First-principles data

r2SCAN predicts that Sc2Zr2O7 (Fd-3m, #227) has a B_0 of 179 GPa.
r2SCAN predicts that Ni2PdSi (P4/mmm, #123) has a B_0 of 222 GPa.
r2SCAN+U gives orthorhombic bismuth chromite a B_0 of 191 GPa.
r2SCAN predicts that Tm3B5O12 (Pmna, #53) has a B_0 of 213 GPa.
r2SCAN predicts that Ti3P-type Nb3Si (P42/n, #86) has a B_0 of 190 GPa.
r2SCAN predicts that NdIr2P2 (P4/nmm, #129) has a B_0 of 195 GPa.
r2SCAN+rVV10 gives K2PdAs2 (Cmcm) a B_0 of 26 GPa.
r2SCAN+rVV10 gives Sc5Sb4Se (Immm, #71) a B_0 of 75 GPa.
r2SCAN predicts that thulium aluminum garnet (TmAG) has a B_0 of 195 GPa.
r2SCAN gives PrPd2Ga (Pnma, #62) a B_0 of 107 GPa.
r2SCAN+rVV10 gives Y4Sb3S (R-3m) a B_0 of 71 GPa.
r2SCAN gives LaY2Ge4 (Immm, #71) a B_0 of 76 GPa.
r2SCAN predicts that Mg3Au2In (Pmc21) has a B_0 of 62 GPa.
r2SCAN gives potassium tetracyanothallate(III) (I41/a, #88) a B_0 of 10 GPa.
r2SCAN+rVV10 gives Sr3Zn2Bi4 (C2/m) a B_0 of 36 GPa.
r2SCAN+U predicts that lithium nickel vanadate (Imma, #74) has a B_0 of 139 GPa.
r2SCAN+rVV10 predicts that Au12HgSn6 (R-3, #148) has a B_0 of 90 GPa.
r2SCAN gives CuZn2AlSe4 (I-42m, #121) a B_0 of 68 GPa.
r2SCAN+rVV10 gives K4MgI6 (Im-3m, #229) a B_0 of 12 GPa.
r2SCAN+rVV10 predicts that CsDyCdTe3 (Cmcm, #63) has a B_0 of 22 GPa.
PBEsol gives HfIn4C4 (P-3m1, #164) a B_0 of 125 GPa.
r2SCAN gives CuBeGaSe3 (Cm, #8) a B_0 of 72 GPa.
r2SCAN gives Ho11Ni4Al9 (Cmmm, #65) a B_0 of 78 GPa.
r2SCAN predicts that YMgIn (P63/mmc, #194) has a B_0 of 56 GPa.